rev-vdW-DF2 run on clean Ir(111) single-crystal surface, ordered monolayer of the thiol C12H10S (R-SH → RS* + ½ H2, R = biphenyl-4-yl), 5.24 molecules per nm², 2 per cell (remark: this kind of calculation missed its lab check; such tilts were far too large) finished: mean chain tilt from the substrate normal = 11 °
rev-vdW-DF2 run on bare hexagonal La2O3(0001), ordered monolayer of the amine C12H27N (R-NH2 → RNH2*, R = dodecyl), 3.74 molecules per nm², 2 per cell (remark: this kind of calculation missed its lab check; such tilts were far too large) finished: mean chain tilt from the substrate normal = 52 °